AuAgBr₅ (C2/m, No. 12), biaxial ε∥ = -1.6%, (100) plane
functional: vdW-DF-cx
D(E) averaged from about 0.2 eV below to about 0.2 eV above EF: 0.398 states/eV per atom

ZrTl₆ (Fm3̄m, No. 225), using the ZrIn₆ cell parameters
functional: WC
remark: doubtful
D(E) averaged from about 0.2 eV below to about 0.2 eV above EF: 0.446 states/eV per atom